1. I4/m Nb4N5(001)/Fm-3m ScN(100): r2SCAN+rVV10 shortest film–substrate distance 2.16 Å, interface dipole -0.15 eV